Calculated properties

[DFT-r2SCAN] FeSc₂₄Se₂₃S₂₄ (P1): magnetic moment = 0.0 μB/atom
[DFT-r2SCAN] A15 Nb₃Sb: bulk modulus K = 180 GPa
[DFT-r2SCAN] La3Au4Al4 (Immm): formation energy from the elements = -0.8 eV per atom
[DFT-PBEsol] V₅Si₄ (P4₁2₁2), (101) surface: surface energy σ = 2.3 J m-2
[r2SCAN+rVV10] SrPd₃Cu₂ (P6/mmm), (10-10) surface: surface energy σ = 1.6 J m-2
[DFT-r2SCAN] alpha-Sr₂V₂O₇: density = 4.04 g/cm3, ΔE vs. competing phases = -33 meV/atom, atomization energy per atom = 6.02 eV per atom
[DFT-r2SCAN] PrAg3Te3 (R-3): density = 6.95 g/cm3, ΔE vs. competing phases = 0 meV/atom
[DFT-r2SCAN] Ag₈Al₈PoS₁₅ (C2): magnetic moment = 0.0 μB/atom
[r2SCAN+rVV10] chalcopyrite LiGaTe2 (I-42d), (110) surface: surface energy σ = 0.4 J m-2
[DFT-r2SCAN] BiF4 (I41/amd): volume = 14 Å³/atom
[DFT-r2SCAN] Sr₃Ga₂Si₂ (Immm): magnetic moment = 0.0 μB/atom
[r2SCAN+U] Lu₂₄Cu₂₃InO₇₂ (P-1): volume = 11 Å³/atom